Relaxed structures from a DFT study of these cases:
- an O vacancy with added 2 H near the interface of HfO2 on Ge(001)
- an O vacancy near the interface of HfO2 on Ge(001)

They can include metastable forms and reference structures, such as a clean host or a free molecule. Learned potentials proposed many of the starting structures, and made any amorphous part.

A periodic cell (Ge88H6Hf37O85, charge +1, net moment 1 μB), relaxed in r2SCAN:
216
Lattice="11.3521 0 0 0 11.3521 0 -0.0988 -0.4446 27.7928" pbc="T T T"
Ge 0.359 2.408 0.523
Ge 5.887 7.897 0.524
Ge 11.132 8.704 0.492
Ge 2.655 0.021 0.649
Ge 5.121 3.18 0.622
Ge 3.308 4.958 0.563
Ge 8.177 5.489 0.557
Ge 8.822 11.236 0.699
Ge 9.834 6.982 1.713
Ge 7.094 9.746 1.719
Ge 4.217 1.344 1.941
Ge 1.48 4.078 1.918
Ge 4.194 6.828 1.922
Ge 6.932 4.033 2.03
Ge 1.318 9.845 2.007
Ge 10.092 1.347 2.101
Ge 11.298 5.555 3.168
Ge 5.67 11.177 3.201
Ge 2.784 8.344 3.28
Ge 8.482 8.372 3.26
Ge 2.784 2.651 3.433
Ge 8.483 2.688 3.372
Ge 5.623 5.531 3.453
Ge 0.007 11.202 3.537
Ge 7.064 1.2 4.713
Ge 9.914 4.172 4.711
Ge 1.355 6.914 4.682
Ge 4.241 9.786 4.678
Ge 4.197 4.084 4.819
Ge 7.074 6.992 4.752
Ge 9.858 9.745 4.785
Ge 1.422 1.279 4.889
Ge 11.309 8.316 6.146
Ge 5.655 2.639 6.154
Ge 11.307 2.732 6.187
Ge 2.753 5.52 6.166
Ge 8.495 5.572 6.158
Ge 5.634 8.386 6.154
Ge 2.857 11.177 6.2
Ge 8.448 11.177 6.185
Ge 7.065 4.111 7.53
Ge 4.186 6.954 7.545
Ge 1.384 9.742 7.543
Ge 4.256 1.255 7.622
Ge 9.875 1.281 7.557
Ge 1.368 4.125 7.631
Ge 9.906 6.942 7.622
Ge 7.044 9.774 7.61
Ge 5.606 5.512 8.945
Ge 11.304 11.174 8.938
Ge 2.825 2.7 9.028
Ge 8.492 2.736 8.974
Ge 2.768 8.339 8.999
Ge 8.491 8.384 9.039
Ge 5.636 11.17 9.05
Ge 11.292 5.515 9.07
Ge 1.359 1.229 10.333
Ge 7.09 1.296 10.341
Ge 7.027 6.923 10.351
Ge 4.175 9.737 10.423
Ge 9.878 4.097 10.489
Ge 4.226 4.156 10.464
Ge 1.355 6.951 10.453
Ge 9.932 9.807 10.465
Ge 2.733 -0.169 11.798
Ge 8.531 -0.018 11.817
Ge -0.002 2.602 11.826
Ge 5.687 2.655 11.798
Ge 5.623 8.303 11.81
Ge 2.74 5.551 11.919
Ge 8.416 5.587 11.855
Ge -0.03 8.352 11.939
Ge 7.022 9.904 13.028
Ge 4.076 1.372 13.111
Ge 1.407 3.972 13.271
Ge 7.151 4.008 13.25
Ge 4.253 6.915 13.339
Ge 9.857 6.95 13.34
Ge 1.379 9.805 13.345
Ge 9.968 1.249 13.378
Ge 5.459 -0.16 14.363
Ge 5.358 5.046 14.509
Ge 10.874 5.024 14.457
Ge 8.162 8.384 14.523
Ge 9.131 3.241 14.59
O 6.77 7.303 14.713
Ge 3.159 8.714 14.679
Ge 0.12 -0.046 14.861
Ge 2.845 2.594 14.901
H 1.188 1.024 15.227
O 4.194 3.833 15.238
O 4.327 10.042 15.216
H 6.267 0.494 15.495
H 2.614 5.282 15.533
H 11.242 5.302 15.91
O 5.888 5.351 16.18
O 2.918 5.772 16.299
O 2.61 8.5 16.33
O 8.115 8.875 16.267
O 8.882 3.019 16.38
O 10.756 10.784 16.382
O 8.501 5.955 16.706
Hf 6.683 7.227 16.776
O -0.036 8 17.132
O 5.053 8.164 17.213
O 8.018 0.54 17.26
O 4.344 0.686 17.323
O 5.788 3.111 17.444
Hf 7.56 4.284 17.489
Hf 4.096 9.894 17.527
O 2.057 10.737 17.535
Hf 4.258 4.589 17.599
Hf 1.767 7.045 17.569
O 2.569 3.414 17.835
Hf 2.44 1.316 17.909
O 0.452 1.827 17.939
Hf 6.249 1.215 17.992
Hf 9.704 1.731 18.023
O 0.321 5.644 17.963
Hf 0.209 9.877 18.098
Hf 8.201 9.981 18.113
Hf 9.823 6.915 18.207
O 6.12 10.388 18.208
O 5.962 5.646 18.461
O 7.741 7.764 18.519
O 3.177 5.982 18.735
O 9.85 -0.122 18.794
O 7.975 2.632 18.868
O 9.87 8.914 18.935
O 10.33 3.492 18.985
Hf 0.895 3.978 18.993
O 8.396 5.232 19.034
O 1.724 8.457 19.004
O 3.96 9.919 19.542
O 2.783 1.158 19.846
O 4.27 3.805 19.814
O 5.697 1.036 19.883
Hf 6.899 6.518 19.977
O 10.222 6.559 20.08
O 7.784 10.347 20.116
O 0.548 10.565 20.081
Hf 9.03 3.934 20.52
O 6.039 8.237 20.531
O 1.341 5.33 20.645
Hf 5.76 10.306 20.575
O 1.148 2.882 20.703
Hf 3.394 5.518 20.723
Hf 2.445 9.165 20.797
O 10.179 1.431 20.916
Hf 4.391 2.146 20.921
Hf 9.665 10.435 20.91
Hf 0.947 0.932 21.212
O 3.341 7.416 21.342
O 7.865 5.406 21.368
O 5.38 5.829 21.452
O 10.462 4.473 21.795
Hf 10.851 6.788 21.9
O 9.491 8.602 21.926
O 0.872 8.329 22.008
O 4.233 9.615 22.012
O 8.064 3.015 22.106
O 2.034 10.777 22.135
O 5.435 0.383 22.29
O 3.091 1.73 22.415
Hf 0.971 4.029 22.436
O 3.02 4.394 22.405
Hf 5.17 7.795 22.397
O 10.92 -0.348 22.504
O 8.391 0.084 22.46
O 5.289 3.115 22.549
Hf 9.492 1.707 22.833
Hf 6.704 4.532 22.784
O 6.746 9.251 22.804
O 0.353 2.025 23.084
O 6.771 6.747 23.35
Hf 3.669 -0.105 23.373
O 0.804 5.881 23.371
O 9.525 6.471 23.414
Hf 0.682 9.681 23.524
Hf 8.386 8.232 23.674
Hf 6.791 -0.221 23.808
Hf 3.704 3.27 23.933
O 4.622 7.531 24.33
O 2.58 9.712 24.251
O 9.648 3.425 24.454
O 1.688 3.695 24.51
O 10.419 8.903 24.523
O 7.307 1.553 24.722
O 7.353 4.654 24.68
O 4.825 4.755 24.683
O 5.034 10.548 24.73
O 9.884 0.978 24.774
O 2.906 1.412 24.847
O 8.118 9.949 24.901
Hf 0.88 1.677 25.068
Hf 9.295 5.407 25.085
O 0.526 -0.336 25.197
Hf 1.432 5.72 25.345
Hf 6.079 6.321 25.27
O 8.082 7.06 25.5
Hf 3.672 8.812 25.646
Hf 9.899 10.491 25.657
Hf 8.725 2.307 25.849
O 2.19 7.488 25.761
O 11.006 5.715 26.076
O 11.035 2.348 26.68
O 5.245 7.775 26.682
O 2.596 4.803 26.768
O 8.676 0.459 27.026
H 5.511 2.326 27.014
O 8.658 4.121 26.955
H 0.375 7.89 26.987
O 3.339 9.934 27.269
O 6.704 6.003 27.623
O 9.937 9.642 27.635
O 1.484 0.81 27.655

A periodic cell (Ge88H6Hf37O85), relaxed in r2SCAN:
216
Lattice="11.3521 0 0 0 11.3521 0 -0.0988 -0.4446 27.7928" pbc="T T T"
Ge 0.282 2.435 0.476
Ge 8.102 5.505 0.546
Ge 5.819 7.936 0.522
Ge 11.071 8.735 0.467
Ge 2.606 0.065 0.599
Ge 5.066 3.216 0.636
Ge 3.243 4.975 0.632
Ge 8.765 11.252 0.708
Ge 9.783 6.999 1.685
Ge 7.045 9.763 1.724
Ge 4.163 1.365 1.927
Ge 1.412 4.067 1.939
Ge 4.149 6.865 1.932
Ge 6.881 4.064 2.035
Ge 1.278 9.884 1.964
Ge 10.053 1.374 2.085
Ge 11.251 5.583 3.158
Ge 5.624 11.207 3.191
Ge 2.743 8.394 3.263
Ge 8.448 8.39 3.251
Ge 2.736 2.653 3.442
Ge 8.452 2.728 3.355
Ge 5.592 5.575 3.453
Ge 11.337 11.233 3.514
Ge 7.033 1.238 4.687
Ge 9.877 4.205 4.707
Ge 1.32 6.953 4.656
Ge 4.207 9.818 4.675
Ge 4.167 4.11 4.791
Ge 7.049 7.023 4.762
Ge 9.836 9.777 4.756
Ge 1.387 1.288 4.908
Ge 5.636 2.683 6.128
Ge 2.737 5.558 6.118
Ge 5.616 8.432 6.148
Ge 11.288 8.359 6.122
Ge 8.432 11.221 6.139
Ge 11.272 2.767 6.177
Ge 8.473 5.606 6.161
Ge 2.843 11.2 6.211
Ge 7.042 4.139 7.531
Ge 4.162 6.982 7.516
Ge 1.361 9.768 7.549
Ge 4.26 1.3 7.608
Ge 9.837 1.313 7.552
Ge 1.361 4.17 7.584
Ge 9.896 6.993 7.606
Ge 7.047 9.839 7.581
Ge 11.286 -0.127 8.92
Ge 5.592 5.561 8.918
Ge 5.671 -0.113 9.027
Ge 2.804 2.742 8.971
Ge 8.46 2.761 8.981
Ge 11.317 5.574 9.01
Ge 2.759 8.351 8.975
Ge 8.498 8.463 8.997
Ge 1.375 1.267 10.306
Ge 7.029 7.004 10.289
Ge 4.196 9.784 10.332
Ge 7.093 1.337 10.431
Ge 9.923 4.137 10.408
Ge 4.201 4.181 10.414
Ge 1.343 6.986 10.464
Ge 9.963 9.835 10.469
Ge 8.487 5.67 11.694
Ge 5.588 8.355 11.735
Ge 2.697 11.12 11.695
Ge 0.02 2.665 11.778
Ge 5.608 2.731 11.802
Ge 8.603 -0.002 11.863
Ge 2.745 5.559 11.876
Ge 0.073 8.482 11.96
Ge 4.028 1.28 13.041
Ge 7.03 9.908 13.008
Ge 7.151 4.162 13.06
Ge 1.325 4.104 13.284
Ge 9.902 7.011 13.254
Ge 4.101 7.055 13.264
Ge 10.003 1.408 13.412
Ge 1.221 10.161 13.441
Ge 5.493 -0.133 14.328
Ge 5.823 5.72 14.305
Ge 8.99 3.369 14.463
Ge 10.776 5.088 14.462
Ge 8.216 8.391 14.466
Ge 2.421 2.311 14.607
Ge 3.038 8.9 14.571
O 6.804 7.238 14.702
O 4.406 10.043 15.199
H 6.269 0.623 15.426
Ge 0.112 0.894 15.404
O 3.833 2.977 15.663
H 11.201 5.324 15.899
H 4.332 2.201 15.99
O 5.888 5.278 16.042
O 8.511 3.104 16.139
O 3.109 5.566 16.201
O 2.678 8.467 16.231
O 8.069 8.836 16.197
H 10.923 2.038 16.404
O 11.119 10.871 16.462
O 8.539 5.98 16.683
Hf 6.727 7.176 16.842
O 0.218 7.766 16.89
O 5.047 8.029 17.269
O 4.448 0.788 17.396
O 5.852 3.05 17.435
Hf 4.196 4.456 17.413
Hf 2.014 6.798 17.353
Hf 4.266 9.845 17.425
O 2.314 10.72 17.406
O 8.341 0.533 17.486
Hf 7.575 4.243 17.473
O 6.245 10.428 17.748
O 2.498 3.191 17.906
O 0.436 5.576 17.949
Hf 0.603 9.576 17.852
Hf 6.407 1.182 18.033
Hf 10.009 6.804 18.08
Hf 8.315 9.904 18.087
Hf 2.623 1.174 18.214
O 6.009 5.621 18.389
O 10.034 8.863 18.384
O 7.756 7.777 18.535
Hf 9.835 1.549 18.584
O 0.595 1.356 18.742
O 3.083 5.609 18.754
O 2.028 8.24 18.828
O 8.041 2.67 18.922
O 10.495 3.53 18.906
O 8.504 5.254 18.993
Hf 1.056 4.033 19.12
O 9.792 -0.264 19.431
O 4.095 9.892 19.495
O 0.991 10.32 19.797
O 5.826 0.916 19.912
Hf 6.943 6.51 19.934
O 4.363 3.661 19.968
O 10.365 6.676 20.026
O 7.574 10.126 20
O 2.999 1.025 20.108
Hf 9.144 3.978 20.47
O 5.993 8.165 20.563
Hf 2.462 9.108 20.665
Hf 5.68 10.254 20.716
Hf 0.799 0.806 20.823
O 10.056 1.868 20.801
O 1.265 2.81 20.824
O 1.407 5.294 20.753
Hf 3.486 5.384 20.765
Hf 4.574 2.068 21.089
Hf 9.152 10.34 21.221
O 7.989 5.511 21.34
O 3.378 7.322 21.27
O 5.451 5.771 21.458
O 10.536 4.518 21.814
Hf 10.86 6.733 21.916
O 0.851 8.344 21.986
O 9.371 8.494 21.958
O 4.116 9.563 22.043
O 8.079 3.109 22.066
O 1.926 10.881 22.09
O 10.798 -0.228 22.203
O 5.377 0.34 22.346
O 8.194 0.255 22.448
Hf 5.112 7.734 22.382
Hf 1.048 3.982 22.499
O 3.087 4.439 22.543
O 3.25 1.797 22.597
O 5.391 3.181 22.7
Hf 6.808 4.599 22.734
O 6.729 9.299 22.745
Hf 9.528 1.857 22.819
O 0.252 2.092 23.237
Hf 3.552 -0.097 23.377
O 0.808 5.862 23.412
O 6.719 6.76 23.393
Hf 0.595 9.804 23.372
O 9.514 6.441 23.478
Hf 8.306 8.152 23.755
Hf 6.684 -0.225 23.936
Hf 3.78 3.269 24.058
O 4.546 7.506 24.323
O 2.406 9.747 24.267
O 9.438 3.37 24.432
O 10.324 9.012 24.412
O 1.739 3.687 24.581
O 9.428 0.895 24.665
O 7.247 4.667 24.69
O 4.925 10.466 24.712
O 6.864 1.551 24.945
O 0.329 -0.194 25.044
O 2.945 1.388 24.971
O 4.688 4.776 25.015
O 7.979 9.881 24.955
Hf 0.973 1.736 25.146
Hf 9.234 5.363 25.135
Hf 5.973 6.3 25.328
Hf 1.4 5.712 25.386
O 8.058 7.025 25.547
Hf 3.587 8.817 25.615
Hf 9.793 10.528 25.625
Hf 8.448 2.268 25.828
O 2.148 7.474 25.813
O 10.95 5.675 26.084
O 10.954 2.332 26.624
O 5.179 7.823 26.679
O 2.419 4.797 26.887
H 0.291 7.924 26.947
O 8.573 0.482 27.039
H 5.452 2.368 27.026
O 8.555 4.094 26.952
O 3.277 9.97 27.219
O 1.434 0.853 27.577
O 6.622 6.026 27.616
O 9.878 9.681 27.61

A periodic cell (Ge88H6Hf37O85, charge -1, net moment 1 μB), relaxed in r2SCAN:
216
Lattice="11.3521 0 0 0 11.3521 0 -0.0988 -0.4446 27.7928" pbc="T T T"
Ge 0.293 2.432 0.468
Ge 8.114 5.497 0.536
Ge 5.83 7.931 0.514
Ge 11.069 8.737 0.458
Ge 2.617 0.056 0.596
Ge 5.072 3.21 0.638
Ge 3.255 4.969 0.638
Ge 8.762 11.259 0.692
Ge 9.785 6.999 1.681
Ge 7.048 9.765 1.718
Ge 4.165 1.363 1.93
Ge 1.415 4.067 1.936
Ge 4.155 6.866 1.928
Ge 6.887 4.064 2.033
Ge 1.277 9.88 1.958
Ge 10.051 1.375 2.074
Ge 11.25 5.582 3.155
Ge 8.448 8.391 3.246
Ge 5.626 11.205 3.192
Ge 2.741 8.391 3.259
Ge 2.734 2.652 3.442
Ge 8.453 2.727 3.353
Ge 5.593 5.575 3.451
Ge 11.33 11.232 3.505
Ge 7.03 1.24 4.69
Ge 9.873 4.208 4.706
Ge 1.317 6.953 4.658
Ge 4.2 9.819 4.673
Ge 4.164 4.114 4.794
Ge 7.045 7.028 4.759
Ge 9.831 9.778 4.759
Ge 1.374 1.291 4.899
Ge 5.628 2.683 6.134
Ge 2.729 5.56 6.127
Ge 5.608 8.434 6.146
Ge 11.282 8.358 6.127
Ge 8.426 11.224 6.147
Ge 11.266 2.77 6.176
Ge 8.466 5.609 6.159
Ge 2.826 11.204 6.202
Ge 7.038 4.144 7.533
Ge 4.154 6.993 7.523
Ge 4.231 1.302 7.605
Ge 9.834 1.319 7.557
Ge 1.348 4.171 7.593
Ge 9.885 6.989 7.612
Ge 1.351 9.776 7.551
Ge 7.027 9.845 7.585
Ge 11.279 -0.124 8.929
Ge 5.579 5.563 8.919
Ge 5.632 -0.112 9.024
Ge 2.785 2.743 8.984
Ge 8.456 2.767 8.984
Ge 11.301 5.571 9.027
Ge 2.747 8.367 8.984
Ge 8.486 8.47 8.995
Ge 1.354 1.271 10.332
Ge 7.013 7.013 10.285
Ge 7.054 1.347 10.401
Ge 9.919 4.124 10.441
Ge 4.182 4.192 10.418
Ge 4.163 9.803 10.368
Ge 1.325 7.006 10.467
Ge 9.936 9.851 10.474
Ge 8.473 5.682 11.688
Ge 5.572 8.358 11.742
Ge 8.552 0.025 11.832
Ge -0.005 2.633 11.835
Ge 5.594 2.735 11.795
Ge 2.685 11.161 11.755
Ge 2.709 5.561 11.872
Ge 0.057 8.507 11.966
Ge 7.139 4.171 13.047
Ge 7.014 9.918 13.002
Ge 4.009 1.351 13.092
Ge 9.898 7.009 13.245
Ge 1.356 4.068 13.303
Ge 4.083 7.046 13.259
Ge 9.944 1.336 13.445
Ge 1.2 10.17 13.495
Ge 5.475 -0.118 14.322
Ge 5.814 5.722 14.308
Ge 8.985 3.357 14.424
Ge 10.785 5.073 14.426
Ge 8.215 8.396 14.455
Ge 3.036 8.895 14.571
O 6.789 7.256 14.695
Ge 2.503 2.393 14.779
O 4.401 10.044 15.196
H 6.277 0.602 15.433
Ge 0.002 0.716 15.506
O 4.024 3.247 15.571
H 4.677 2.556 15.761
H 11.165 5.34 15.872
O 8.473 3.125 16.098
O 5.904 5.3 16.052
O 3.108 5.634 16.242
O 2.698 8.463 16.235
O 8.093 8.829 16.197
H 10.745 1.923 16.515
O 8.529 5.983 16.683
O 10.834 10.79 16.651
Hf 6.723 7.187 16.836
O 0.174 7.814 16.95
O 5.041 8.026 17.285
O 4.429 0.725 17.381
O 5.839 3.038 17.441
Hf 4.204 4.503 17.425
Hf 1.979 6.84 17.377
Hf 4.222 9.83 17.42
O 2.228 10.696 17.422
O 8.287 0.538 17.451
Hf 7.559 4.233 17.455
O 6.236 10.389 17.787
O 2.513 3.206 17.859
O 0.415 5.588 17.933
Hf 6.38 1.153 18.006
Hf 0.505 9.594 17.977
Hf 2.605 1.18 18.147
Hf 9.972 6.779 18.106
Hf 8.331 9.913 18.062
O 5.974 5.614 18.399
Hf 9.856 1.556 18.475
O 7.74 7.762 18.53
O 9.991 8.798 18.572
O 0.609 1.335 18.75
O 3.006 5.592 18.787
O 8.081 2.672 18.896
O 10.537 3.53 18.901
O 2.007 8.247 18.869
O 8.479 5.239 18.977
Hf 1.094 4.079 19.108
O 9.793 -0.251 19.35
O 4.077 9.891 19.495
O 5.824 0.92 19.896
Hf 6.933 6.495 19.926
O 0.956 10.311 19.879
O 4.353 3.681 19.97
O 7.595 10.128 19.996
O 2.995 1.04 20.056
O 10.334 6.535 20.052
Hf 9.179 3.978 20.446
O 5.994 8.161 20.549
Hf 2.474 9.115 20.689
Hf 5.693 10.249 20.676
Hf 0.827 0.848 20.824
O 10.111 1.852 20.798
O 1.312 2.851 20.808
O 1.38 5.338 20.798
Hf 3.476 5.396 20.79
Hf 4.564 2.067 21.056
Hf 9.214 10.33 21.157
O 7.987 5.49 21.324
O 3.389 7.33 21.289
O 5.452 5.77 21.462
O 10.536 4.467 21.862
Hf 10.904 6.696 21.912
O 9.394 8.492 21.934
O 8.096 3.089 22.041
O 0.865 8.331 22
O 4.141 9.566 22.039
O 1.951 10.887 22.097
O 10.82 -0.229 22.203
O 5.395 0.336 22.323
O 8.231 0.221 22.414
Hf 5.139 7.738 22.382
Hf 1.055 3.97 22.511
O 3.258 1.793 22.581
O 3.096 4.445 22.557
O 5.397 3.173 22.679
Hf 6.825 4.579 22.719
O 6.737 9.275 22.744
Hf 9.55 1.841 22.785
O 0.288 2.068 23.224
Hf 3.578 -0.101 23.368
O 0.822 5.846 23.434
O 6.742 6.746 23.384
Hf 0.609 9.807 23.368
O 9.541 6.437 23.462
Hf 8.334 8.151 23.727
Hf 6.709 -0.235 23.896
Hf 3.802 3.261 24.048
O 4.564 7.494 24.321
O 2.427 9.742 24.264
O 9.468 3.364 24.421
O 10.338 9.008 24.405
O 9.441 0.889 24.648
O 1.756 3.675 24.591
O 7.276 4.649 24.678
O 4.952 10.459 24.699
O 6.875 1.547 24.907
O 7.994 9.873 24.938
O 0.344 -0.204 25.049
O 2.969 1.379 24.963
O 4.718 4.76 25.009
Hf 0.995 1.725 25.139
Hf 9.26 5.356 25.116
Hf 6.001 6.292 25.315
Hf 1.417 5.703 25.397
O 8.081 7.013 25.532
Hf 3.608 8.813 25.606
Hf 9.799 10.527 25.612
Hf 8.452 2.27 25.795
O 2.172 7.466 25.819
O 10.964 5.669 26.092
O 10.976 2.328 26.614
O 5.203 7.82 26.668
O 8.567 4.085 26.945
O 2.443 4.787 26.889
H 0.285 7.926 26.936
O 8.573 0.485 27.021
H 5.451 2.365 27.025
O 3.296 9.964 27.217
O 1.449 0.849 27.575
O 6.635 6.021 27.608
O 9.877 9.683 27.601

A periodic cell (Ge88H6Hf37O85, charge +2), relaxed in r2SCAN:
216
Lattice="11.3521 0 0 0 11.3521 0 -0.0988 -0.4446 27.7928" pbc="T T T"
Ge 0.303 2.432 0.463
Ge 8.13 5.499 0.54
Ge 5.852 7.928 0.521
Ge 11.084 8.734 0.451
Ge 2.622 0.074 0.591
Ge 5.097 3.197 0.622
Ge 3.285 4.957 0.612
Ge 8.779 11.248 0.688
Ge 9.804 6.998 1.677
Ge 7.066 9.761 1.715
Ge 4.183 1.362 1.922
Ge 1.436 4.073 1.911
Ge 4.169 6.853 1.914
Ge 1.29 9.881 1.948
Ge 6.902 4.052 2.023
Ge 10.065 1.368 2.063
Ge 11.272 5.576 3.139
Ge 2.758 8.383 3.239
Ge 8.466 8.385 3.239
Ge 5.641 11.196 3.178
Ge 8.469 2.715 3.343
Ge 2.75 2.656 3.42
Ge 5.603 5.558 3.439
Ge -0.011 11.229 3.496
Ge 1.34 6.943 4.639
Ge 7.051 1.221 4.677
Ge 9.898 4.194 4.684
Ge 7.059 7.012 4.735
Ge 4.219 9.804 4.652
Ge 9.844 9.771 4.747
Ge 4.176 4.103 4.788
Ge 1.395 1.291 4.874
Ge 5.648 2.661 6.114
Ge 2.743 5.548 6.124
Ge 8.491 5.595 6.129
Ge 11.307 8.349 6.099
Ge 5.621 8.407 6.125
Ge 8.435 11.199 6.148
Ge 11.291 2.762 6.161
Ge 2.845 11.198 6.166
Ge 9.866 1.298 7.526
Ge 7.056 4.136 7.491
Ge 4.175 6.975 7.515
Ge 1.378 9.769 7.51
Ge 4.25 1.277 7.575
Ge 1.36 4.165 7.594
Ge 9.906 6.984 7.571
Ge 7.03 9.797 7.578
Ge 8.49 2.758 8.936
Ge 5.609 5.535 8.909
Ge 11.302 11.191 8.906
Ge 2.82 2.723 8.96
Ge 11.31 5.585 9.024
Ge 2.768 8.372 8.959
Ge 8.5 8.41 8.986
Ge 5.623 11.191 9.007
Ge 1.36 1.27 10.282
Ge 7.076 1.317 10.288
Ge 7.041 6.952 10.298
Ge 4.212 4.167 10.399
Ge 9.882 4.164 10.405
Ge 1.358 7.032 10.443
Ge 4.17 9.753 10.402
Ge 9.919 9.836 10.434
Ge -0.019 2.635 11.744
Ge 5.679 2.68 11.73
Ge 2.72 -0.14 11.758
Ge 8.56 0.042 11.768
Ge 2.774 5.602 11.839
Ge 8.441 5.612 11.792
Ge 5.668 8.346 11.763
Ge 11.305 8.417 11.962
Ge 7.075 9.943 13
Ge 4.102 1.356 13.073
Ge 7.209 3.971 13.136
Ge 1.344 4.097 13.148
Ge 10.098 1.204 13.301
Ge 4.342 6.884 13.255
Ge 9.855 6.957 13.321
Ge 1.363 9.934 13.402
Ge 5.504 -0.15 14.337
Ge 10.848 5.034 14.432
Ge 5.447 4.971 14.488
Ge 8.179 8.38 14.461
Ge 2.8 2.711 14.645
Ge 9.163 3.182 14.551
Ge 3.218 8.692 14.573
O 6.764 7.309 14.675
O 4.233 3.77 15.16
O 4.41 9.988 15.188
H 2.992 5.418 15.443
H 6.261 0.562 15.482
H 1.351 1.262 15.579
Ge 0.889 11.078 15.709
H -0.049 5.316 15.856
O 5.962 5.237 16.177
O 2.699 8.371 16.212
O 8.187 8.82 16.217
O 8.689 3.02 16.254
O 3.011 5.608 16.382
O 8.541 5.926 16.676
Hf 6.744 7.153 16.708
O 10.814 10.738 16.695
O 0.081 7.892 17.076
O 2.02 10.676 17.18
O 5.04 7.952 17.262
O 4.34 0.605 17.396
Hf 4.252 9.736 17.425
O 5.825 2.978 17.466
Hf 7.585 4.181 17.477
Hf 1.839 6.964 17.502
O 8.257 0.526 17.646
Hf 4.298 4.413 17.641
O 6.222 10.315 17.727
O 2.592 3.14 17.846
O 0.372 5.595 17.946
Hf 6.295 1.073 17.98
Hf 8.279 9.842 18.078
Hf 2.538 1.142 18.176
Hf 9.901 6.692 18.163
Hf 0.214 9.646 18.28
O 5.874 5.533 18.502
O 7.646 7.759 18.477
O 0.561 1.468 18.678
Hf 9.792 1.586 18.703
O 2.94 5.598 18.793
O 9.88 8.643 18.823
O 10.508 3.583 18.944
O 8.08 2.762 19
O 8.384 5.296 18.962
O 1.855 8.309 18.972
Hf 1.097 4.053 19.093
O 9.973 10.94 19.294
O 4.058 9.887 19.47
O 5.779 0.91 19.869
O 4.328 3.718 19.893
Hf 6.847 6.528 19.917
O 1.16 10.527 19.852
O 7.601 10.2 19.998
O 2.998 1.108 20.059
O 10.25 6.271 20.126
Hf 9.182 4.154 20.477
O 5.96 8.204 20.542
Hf 5.699 10.271 20.716
O 10.087 1.744 20.776
O 1.302 2.891 20.795
O 1.34 5.351 20.805
Hf 3.44 5.445 20.806
Hf 2.502 9.179 20.768
Hf 0.888 0.908 20.958
Hf 4.574 2.104 21.056
Hf 9.231 10.323 21.178
O 7.924 5.574 21.332
O 3.374 7.369 21.301
O 5.407 5.806 21.488
Hf 10.936 6.692 21.943
O 9.401 8.491 21.927
O 8.106 3.162 22.035
O 10.519 4.396 21.971
O 0.851 8.363 21.951
O 4.158 9.599 22.053
O 1.983 10.896 22.144
O 10.868 -0.298 22.182
O 5.402 0.381 22.321
O 8.264 0.257 22.419
Hf 5.145 7.762 22.411
Hf 1.057 3.981 22.528
O 3.099 4.454 22.537
O 3.248 1.815 22.556
O 5.391 3.192 22.658
Hf 6.807 4.613 22.735
O 6.749 9.315 22.709
Hf 9.536 1.911 22.806
O 0.323 2.017 23.147
Hf 3.601 -0.068 23.42
O 0.854 5.877 23.429
O 6.75 6.784 23.392
Hf 0.624 9.791 23.408
O 9.57 6.45 23.465
Hf 8.348 8.158 23.728
Hf 6.738 -0.2 23.897
Hf 3.8 3.283 24.044
O 4.571 7.508 24.329
O 2.465 9.733 24.263
O 9.505 3.375 24.435
O 10.355 9 24.413
O 9.501 0.913 24.638
O 1.738 3.669 24.568
O 7.301 4.679 24.673
O 4.987 10.49 24.705
O 6.939 1.576 24.89
O 4.747 4.782 24.949
O 8.017 9.892 24.913
O 0.371 -0.214 25.046
O 2.97 1.392 24.951
Hf 0.986 1.718 25.135
Hf 9.276 5.37 25.132
Hf 6.024 6.313 25.329
Hf 1.44 5.713 25.41
O 8.102 7.036 25.527
Hf 3.621 8.814 25.635
Hf 9.811 10.534 25.613
Hf 8.507 2.272 25.827
O 2.182 7.475 25.842
O 10.99 5.67 26.095
O 10.968 2.317 26.605
O 5.221 7.827 26.675
O 2.503 4.759 26.84
O 8.591 4.099 26.939
H 0.296 7.924 26.93
O 8.594 0.473 27.008
H 5.476 2.353 27.008
O 3.308 9.989 27.212
O 1.46 0.863 27.549
O 6.656 6.024 27.598
O 9.891 9.679 27.59
